Calculated properties

formula  symmetry  case  theory  remark  result
Y5Pd2Ag  Fmmm  neutral Pd vacancy, 32-atom cell, from the pure elements  PET-OMAD-S (machine-learned potential)  -  formation enthalpy 2.42 eV
ZrNb2C2  Immm  -  rVV10  doubtful: it includes the strain energy of another functional's geometry  ΔE_f -0.64 eV/atom
Ta₅Nb₄Pt  P4/mmm, tetragonal  -  PET-OMat-S (machine-learned potential)  -  bulk modulus 186 GPa
In2Ga4Te3S3  Cm  -  r²SCAN+D3(BJ)-ATM  -  atomic volume 27.3 A^3/atom